First-principles data

| compound | space group | theory | result |
|---|---|---|---|
| Ca2NiGa2 | C2/m, monoclinic | r2SCAN meta-GGA | ⟨V_Bader⟩(Ca) 15.2 Å^3; ⟨V_Bader⟩(Ni) 21.1 Å^3; ⟨V_Bader⟩(Ga) 28.6 Å^3 |
| EuGe2O5 | C2/c, monoclinic | r2SCAN meta-GGA | ⟨V_Bader⟩(Eu) 16.9 Å^3; ⟨V_Bader⟩(Ge) 7.2 Å^3; ⟨V_Bader⟩(O) 13.1 Å^3 |
| Cs3LiNp3Se8 | R-3m, rhombohedral | r2SCAN+rVV10 | ⟨V_Bader⟩(Cs) 38.4 Å^3; ⟨V_Bader⟩(Li) 4.3 Å^3; ⟨V_Bader⟩(Np) 20.5 Å^3; ⟨V_Bader⟩(Se) 38.4 Å^3 |
| C13H11N | P21, monoclinic | r2SCAN+rVV10 | ⟨V_Bader⟩(C) 10.3 Å^3; ⟨V_Bader⟩(H) 6.2 Å^3; ⟨V_Bader⟩(N) 13.6 Å^3 |
| Ba2Ni3Si5 | Ibam, orthorhombic | r2SCAN meta-GGA | ⟨V_Bader⟩(Ba) 27.1 Å^3; ⟨V_Bader⟩(Ni) 16.0 Å^3; ⟨V_Bader⟩(Si) 19.4 Å^3 |
| Y2MgSnN | P4/mmm, tetragonal | r2SCAN meta-GGA | ⟨V_Bader⟩(Y) 16.2 Å^3; ⟨V_Bader⟩(Mg) 6.8 Å^3; ⟨V_Bader⟩(Sn) 44.6 Å^3; ⟨V_Bader⟩(N) 17.9 Å^3 |
| YMg3Sn6 | P21/m, monoclinic | r2SCAN meta-GGA | ⟨V_Bader⟩(Y) 18.6 Å^3; ⟨V_Bader⟩(Mg) 8.0 Å^3; ⟨V_Bader⟩(Sn) 35.3 Å^3 |
| YNbB4 | P6/mmm, hexagonal | r2SCAN meta-GGA | ⟨V_Bader⟩(Y) 13.3 Å^3; ⟨V_Bader⟩(Nb) 11.6 Å^3; ⟨V_Bader⟩(B) 9.4 Å^3 |
| YScZn | I4mm, tetragonal | r2SCAN meta-GGA | ⟨V_Bader⟩(Y) 22.4 Å^3; ⟨V_Bader⟩(Sc) 18.7 Å^3; ⟨V_Bader⟩(Zn) 29.0 Å^3 |
| MnThTe3 | Cmcm | r2SCAN+rVV10 | ⟨V_Bader⟩(Mn) 13.9 Å^3; ⟨V_Bader⟩(Th) 23.4 Å^3; ⟨V_Bader⟩(Te) 36.5 Å^3 |
| Hf3Co2Pd2As4 | Pm, monoclinic | r2SCAN meta-GGA | ⟨V_Bader⟩(Hf) 13.6 Å^3; ⟨V_Bader⟩(Co) 12.5 Å^3; ⟨V_Bader⟩(Pd) 18.4 Å^3; ⟨V_Bader⟩(As) 20.4 Å^3 |
| Sc8CoZn3 | P63mc, hexagonal | r2SCAN meta-GGA | ⟨V_Bader⟩(Sc) 13.7 Å^3; ⟨V_Bader⟩(Co) 31.9 Å^3; ⟨V_Bader⟩(Zn) 33.1 Å^3 |